Simulation summary

Formula & Case & Method & Remark & O 1s BE shift (initial state only) vs. mean O BE of the defect-free film [eV] & ΔE$_B$(O 1s, initial state) with respect to the same site in the defect-free cell [eV] \\
\hline
amorphous InGaZnO$_4$ (a-InGaZnO$_4$) & O atom (bonded to 1 Ga and 2 Zn; to 1 In, 1 Ga and 2 Zn without the defect; 3.36 Å from the defect) at an O vacancy (charge +2; the missing O was bonded to 1 In, 1 Ga and 1 Zn; nearest metals In at 2.2 Å, Ga at 2.4 Å, Zn at 2.7 Å, Zn at 2.8 Å and In at 3.2 Å) & r²SCAN & not checked against measurements; a learned potential made the glass; without the cell's charged background, about 0.2 eV higher per unit of positive charge; with the core hole its sign may differ & -0.36 & -0.23 \\